With HSE06, we obtain for SrCa₂TeO₆ [Pc, no. 7] a calculated least direct gap of 5.56 eV.